1. F-terminated monoclinic HfO2(001) (7.6 bridging F/nm²), surface Hf atom (bonded to 4 O and 2 F, and to F of the adsorbate; 1.0 Å below the adsorbate-free surface's top heavy atom) beside intact adsorbed SiF4, θ = 0.95 nm⁻²: HSE06 ΔSCF on r²SCAN+rVV10 geometries (remark: its lab check passed, but had no case like this; one of several forms of this termination; the surface is metastable, as it has a lower form; at best metastable, as a reacted form is lower; less sure for a transition metal in a compound) Hf 4f7/2 core-level shift with respect to the substrate line 0.93 eV